First-principles data

According to DFT-r2SCAN, MgCrB4 (Pbam) has a Pugh ratio (K/G) of 1.18, a longitudinal wave velocity of 10.2 km s⁻¹, a transverse acoustic velocity of 6.44 km s⁻¹, a Debye velocity of 7.09 km s⁻¹, a Debye temperature of 1014 K and a glass limit of κ_lat of 3.0 W/m-K.